Formula & System & Functional & Remark & Lower principal value of the electrode's lattice-mismatch strain when fitted to the film (positive if stretched) [%] & Maximum principal strain of the electrode matched to the film (tensile positive) [%] \\
\hline
Rh(110)/Hf0.5Zr0.5O2(100)/Rh(110) heterostructure in short circuit with Hf0.5Zr0.5O2 in the P42/nmc phase & 8 cation planes thick, ordered alloy, clamped to the polar phase's lattice, pseudocubic indices, fourfold axis in the plane along the polar phase's long axis, fcc Rh strained to fit the film, abrupt single-domain model & r2SCAN+rVV10 & not checked against measurements & -2.3 & -0.5 \\